Simulation summary

Q: What does DD-r2SCAN give for P on C's site next to a vacancy of C in 4H-SiC [P63mc] (on the hexagonal site of C and the quasi-cubic site of C, net spin 1 μB at charge +2 and 0 μB at charge +1, in a metastable form at charge +2)?
A: The (+2/+1) thermodynamic transition level above the valence band edge is 1.18 eV and the (+2/+1) thermodynamic transition level below the conduction band edge is 2.32 eV.